Calculated properties

Na1 O1 Rb1 in P4/nmm, (100) slab, 10.1 Å film; WC (remark: doubtful: it includes the strain energy of another functional's geometry); surface formation energy 0.36 J/m²
Ga1 In1 Te2, Ni on the In site (NiIn) in a sheet, 1 in 9; r2SCAN+rVV10 (remark: doubtful); work function 5.06 eV
corundum-type V2O3 in R-3c, (10-11) surface, 6.0 Å film; BEEF-vdW (remark: doubtful: it includes the strain energy of another functional's geometry); surface formation energy 1.45 J/m²
BaGa2Se2Te2 in Cccm, neutral Te-on-Ga antisite, 42-atom cell, from the pure elements; PBEsol (remark: doubtful); ΔEf 2.61 eV
Pb3Sn2HgTe6 in Pm, P substituting for Te (next to 5 Pb and 1 Sn), 1 in 12; PBEsol; substitution energy E_sub 1.08 eV
CrIr3 in Pm-3m, (311) surface, 3.4 Å film; PBEsol+DMFT; largest paramagnetic-state d-shell local moment at long times 3.534 μB; largest instantaneous d-shell magnetic moment 3.775 μB
Ag2 Cu1 Sc3 Se6 in P-31m; r2SCAN; orientationally averaged effective hole mass (harmonic average) 0.306 m0; GH 20.94 GPa; polycrystalline Young's modulus (Hill) 57.26 GPa; Hill-averaged Poisson ratio 0.367; longitudinal acoustic velocity (polycrystalline average) 4.134 km s⁻¹; shear sound speed (polycrystalline) 1.893 km s⁻¹
Pd1 Ti5 in Cmmm, (100) slab, 4.4 Å film; PBEsol; work function 4.06 eV
Mg2Zn3Al2 in C2/m, (010) surface, 10.2 Å film; HSE12; DOS near EF (about ±0.2 eV) 0.352 states/eV per atom
Ag1 Pd2 V1 in P4/mmm; PBEsol; bulk modulus K 178 GPa
Fe1 Mn1 Ni2 in R3m; MEAM (force field); cell volume per atom 11.5 A^3/atom
Au3 Ge1 Sb1 in P-1, (100) slab, 8.5 Å film; MS-PBEl; work function 4.41 eV